Simulation summary

- a single Ir adatom on monolayer WSe2 under 3% of biaxial tension: transition-state theory on r2SCAN+rVV10 (remark: this method missed its lab check on barriers) adatom hop rate per path along the easy diffusion direction at 25 °C 3.5e-09 s⁻¹, adatom hop rate per path along the easy diffusion direction at 100 °C 7.6e-05 s⁻¹, adatom hop rate per path along the easy diffusion direction at 250 °C 6.6 s⁻¹, adatom hop rate per path along the easy diffusion direction at 400 °C 3600 s⁻¹
- Os monomer on Zn(0001): transition-state theory on RPBE (remark: the same calculation in r2SCAN+rVV10 missed its lab check on barriers; the adatom is partly embedded, or the surface buckles under it; the prefactor is assumed, and may be tenfold off) adatom hop rate per path along the easy diffusion direction at 25 °C 2.6e-08 s⁻¹, adatom hop rate per path along the easy diffusion direction at 100 °C 0.00040 s⁻¹, adatom hop rate per path along the easy diffusion direction at 250 °C 26 s⁻¹, adatom hop rate per path along the easy diffusion direction at 400 °C 13000 s⁻¹
- Ge monomer on Cu(111): transition-state theory on PBEsol with r2SCAN+rVV10's prefactor (remark: the same calculation in r2SCAN+rVV10 missed its lab check on barriers; only a scale, as the barrier is under 3 kT) adatom hop rate per path along the easy diffusion direction at 25 °C 1.4e+11 s⁻¹, adatom hop rate per path along the easy diffusion direction at 100 °C 2.3e+11 s⁻¹, adatom hop rate per path along the easy diffusion direction at 250 °C 4.2e+11 s⁻¹, adatom hop rate per path along the easy diffusion direction at 400 °C 5.9e+11 s⁻¹
- a single Ta adatom on Ir(111) under 1.5% of biaxial compression: transition-state theory on RPBE with r2SCAN+rVV10's prefactor (remark: not checked against measurements) adatom hop rate per path along the easy diffusion direction at 25 °C 2900 s⁻¹, adatom hop rate per path along the easy diffusion direction at 100 °C 180000 s⁻¹, adatom hop rate per path along the easy diffusion direction at 250 °C 2e+07 s⁻¹, adatom hop rate per path along the easy diffusion direction at 400 °C 2.8e+08 s⁻¹
- one Ni adatom on strained Pt(111) (εxx = εyy = +1.5%): transition-state theory on PBEsol (remark: not checked against measurements) adatom hop rate per path along the easy diffusion direction at 25 °C 1.6e+08 s⁻¹, adatom hop rate per path along the easy diffusion direction at 100 °C 1.2e+09 s⁻¹, adatom hop rate per path along the easy diffusion direction at 250 °C 1.2e+10 s⁻¹, adatom hop rate per path along the easy diffusion direction at 400 °C 4.2e+10 s⁻¹
- single Mn adatom on bare CoSi2(111), ending in a Si-Co-Si trilayer: transition-state theory on RPBE with r2SCAN+rVV10's prefactor (remark: the same calculation in r2SCAN+rVV10 missed its lab check on barriers) adatom hop rate per path along the easy diffusion direction at 25 °C 2.5e-08 s⁻¹, adatom hop rate per path along the easy diffusion direction at 100 °C 0.00033 s⁻¹, adatom hop rate per path along the easy diffusion direction at 250 °C 16 s⁻¹, adatom hop rate per path along the easy diffusion direction at 400 °C 6600 s⁻¹
- a single Ti adatom on Au(111) under 1.5% of biaxial compression: transition-state theory on r2SCAN+rVV10 (remark: not checked against measurements; the adatom is metastable, as it's lower once it enters or rearranges the surface; only a scale, as the barrier is under 3 kT) adatom hop rate per path along the easy diffusion direction at 25 °C 1.1e+12 s⁻¹, adatom hop rate per path along the easy diffusion direction at 100 °C 1.3e+12 s⁻¹, adatom hop rate per path along the easy diffusion direction at 250 °C 1.6e+12 s⁻¹, adatom hop rate per path along the easy diffusion direction at 400 °C 1.8e+12 s⁻¹
- a single Cu adatom on monolayer 1T-ZrS2: transition-state theory on PBEsol with r2SCAN+rVV10's prefactor (remark: the same calculation in r2SCAN+rVV10 missed its lab check on barriers) adatom hop rate per path along the easy diffusion direction at 25 °C 10 s⁻¹, adatom hop rate per path along the easy diffusion direction at 100 °C 2100 s⁻¹, adatom hop rate per path along the easy diffusion direction at 250 °C 920000 s⁻¹, adatom hop rate per path along the easy diffusion direction at 400 °C 2.7e+07 s⁻¹
- Co monomer on Mo(110) with a quarter of the first-layer atoms replaced by Ru: transition-state theory on r2SCAN+rVV10 (remark: not checked against measurements; functionals disagree on its spin; the added element's arrangement is assumed) adatom hop rate per path along the easy diffusion direction at 25 °C 500 s⁻¹, adatom hop rate per path along the easy diffusion direction at 100 °C 47000 s⁻¹, adatom hop rate per path along the easy diffusion direction at 250 °C 8.5e+06 s⁻¹, adatom hop rate per path along the easy diffusion direction at 400 °C 1.5e+08 s⁻¹
- Ag monomer on Os(0001): transition-state theory on r2SCAN+rVV10 (remark: this method missed its lab check on barriers) adatom hop rate per path along the easy diffusion direction at 25 °C 4e+10 s⁻¹
- single aluminum adatom on titanium (0001) subjected to 3% in-plane biaxial compression: transition-state theory on r2SCAN+rVV10 with PBEsol's prefactor (remark: not checked against measurements; probably depends on the cell's size; the clean slab's structure differs between functionals) adatom hop rate per path along the easy diffusion direction at 25 °C 1.1e+10 s⁻¹, adatom hop rate per path along the easy diffusion direction at 100 °C 3.7e+10 s⁻¹, adatom hop rate per path along the easy diffusion direction at 250 °C 1.4e+11 s⁻¹